Rb2ClF (space group P4/mmm) by DFT-PBEsol (remark: doubtful: the cell and its end members may not have kept one structure) => mixing energy relative to RbCl and RbF in the Fm-3m structure 95.81 meV atom⁻¹
Rb4Cl3F (space group Pm-3m) by DFT-PBE (remark: doubtful: the cell and its end members may not have kept one structure) => mixing energy relative to RbCl and RbF in the Fm-3m structure 54.07 meV atom⁻¹